Simulation summary

| Crystal | Symmetry | Case | Functional | Remark | Formation energy [eV/atom] | expt. |
|---|---|---|---|---|---|---|
| Zr2Sn3Se10 | C2/m | - | r2SCAN+rVV10+SOC | doubtful: it includes the strain energy of another functional's geometry | -0.9 | - |
| HfTiTe4 | P2/m, no. 10 | two-dimensional (2D) nanosheet, layer number N = 1 | r²SCAN | doubtful: it includes the strain energy of another functional's geometry | -0.9 | - |
| Mg3Hf2 | R-3m | - | r2SCAN+SOC | doubtful: it includes the strain energy of another functional's geometry | 0.0 | - |
| BaSrLaTaO6 | Cm, no. 8 | - | WC | - | -3.3 | - |
| VMoP2 | P-3m1, no. 164 | - | r²SCAN | - | -0.8 | - |
| AuSnBi | P3m1, no. 156 | - | HSE | doubtful: it includes the strain energy of another functional's geometry | 0.0 | - |
| ZrTiN | Pmmn, no. 59 | - | HSE | doubtful: it includes the strain energy of another functional's geometry | -1.3 | - |
| Ta2Nb2C3 | R-3m, no. 166 | - | HSE | doubtful: it includes the strain energy of another functional's geometry | -0.7 | - |
| As2S5 | C2/c | - | PET-MAD-S 1.6+D3(BJ) (machine-learned potential) | - | -0.2 | As2S5 (phase not stated): formation enthalpy = -35 kcal/mol (298 K) |
| Sr2CuGe2 | C2/m, no. 12 | - | PET-OMat-S (machine-learned potential) | - | -0.5 | - |
| Na2CuCaYS4 | P-42m | - | GGA-PBEsol | - | -1.2 | - |
| SrCuBiSe3 | P21/m, no. 11 | - | HSE | - | -1.0 | - |
| Ba2Ca3Ag2 | C2/m | - | HSE | doubtful: it includes the strain energy of another functional's geometry | -0.2 | - |
| Hf5ZrP2As2 | Amm2, no. 38 | - | HSE | - | -1.0 | - |
| Ag8Sn | I4/mmm, no. 139 | - | PET-OMAD-S (machine-learned potential) | - | 0.0 | - |
| ZrMnZn4 | F-43m, no. 216 | - | HSE | doubtful: it includes the strain energy of another functional's geometry | -0.1 | - |